MACE-MPA-0 (machine-learned potential) gives CdMgS3Zn (P3m1, trigonal) (-3.6% biaxial strain in the (0001) plane) a ΔE vs. the undeformed cell of 20.75 meV/atom and a mean biaxial stress (tension positive) of -4.150 GPa.
PET-OMat-S (machine-learned potential) gives KRbLaYTe4 (P2/m) (+0.8% biaxial strain in the (001) plane) a ΔE vs. the undeformed cell of 0.769 meV/atom and a mean biaxial stress (tension positive) of 0.390 GPa.
HSE06 gives AsNbZr (I4/mmm, tetragonal) (-1.6% biaxial strain in the (001) plane) (remark: doubtful) a ΔE vs. the undeformed cell of 9.500 meV/atom.
PBEsol gives Al2NP (Pmn21, orthorhombic) (-1.5% biaxial strain in the (001) plane) a ΔE vs. the undeformed cell of 6.122 meV/atom and a mean biaxial stress (tension positive) of -4.552 GPa.
GFN1-xTB (tight binding) predicts that rocksalt InP (Fm-3m, cubic) (-0.75% uniaxial strain along [111]) has a ΔE vs. the undeformed cell of 0.251 meV/atom and a tension-positive uniaxial stress of -0.571 GPa.
PBEsol predicts that Cu2SiS3 (Cmc21) (+0.75% biaxial strain in the (010) plane) has a ΔE vs. the undeformed cell of 0.986 meV/atom and a mean biaxial stress (tension positive) of 1.230 GPa.
Tersoff (force field) gives CSi3 (P-4m2, tetragonal) (+1.6% biaxial strain in the (001) plane, other dimensions held) (remark: doubtful: it relaxed to a cell whose proportions differ from the given one's by over 8%) a ΔE vs. the undeformed cell of 6.022 meV/atom and a mean biaxial stress (tension positive) of 4.111 GPa.
PBEsol gives CaO2 (C2/c) (-1.5% biaxial strain in the (001) plane) a ΔE vs. the undeformed cell of 3.865 meV/atom and a mean biaxial stress (tension positive) of -3.091 GPa.
PBEsol gives H6PdRb2 (Fm-3m, cubic) (+0.8% uniaxial strain along [110]) a ΔE vs. the undeformed cell of 0.063 meV/atom and a tension-positive uniaxial stress of 0.150 GPa.
LDA predicts that ordered Mg0.75Zn0.25O (Pm-3m, cubic) (+1% biaxial strain in the (001) plane) has a ΔE vs. the undeformed cell of 2.127 meV/atom and a mean biaxial stress (tension positive) of 3.665 GPa.
PET-OMat-S (machine-learned potential) predicts that B4P3Sb (Amm2, orthorhombic) (+1.5% uniaxial strain along [100]) has a ΔE vs. the undeformed cell of 2.416 meV/atom and a tension-positive uniaxial stress of 3.800 GPa.
r²SCAN+D3(BJ) gives Bi2S2Se (R-3m, rhombohedral) (+1.6% uniaxial strain along [1-100]) a ΔE vs. the undeformed cell of 1.468 meV/atom and a tension-positive uniaxial stress of 1.105 GPa.
LDA predicts that epsilon-Bi2O3 (+3% biaxial strain in the (100) plane, other dimensions held) has a ΔE vs. the undeformed cell of 10.71 meV/atom and a mean biaxial stress (tension positive) of 3.143 GPa.
rVV10 predicts that HfS5SeSn2 (Cm, monoclinic) (-3% uniaxial strain along [001]) has a ΔE vs. the undeformed cell of 2.499 meV/atom and a tension-positive uniaxial stress of -1.198 GPa.
MACE-MPA-0 (machine-learned potential) gives BaBiO6Pt (P312, trigonal) (-0.5% uniaxial strain along [11-20]) a ΔE vs. the undeformed cell of 0.107 meV/atom and a tension-positive uniaxial stress of -0.395 GPa.
r2SCAN gives Cd4ZnS4Se (R3m) (+3.6% biaxial strain in the (0001) plane, other dimensions held) a ΔE vs. the undeformed cell of 25.96 meV/atom and a mean biaxial stress (tension positive) of 4.306 GPa.